Simulation summary

Calculations on W4S3Se5 (Pm) (+0.8% biaxial strain in the (001) plane) with rev-vdW-DF2 yield a computed minimum direct band gap of 1.256 eV.
Calculations on In3Al2P3As2 (R3m) with PBEsol yield a computed minimum direct band gap of 0.609 eV.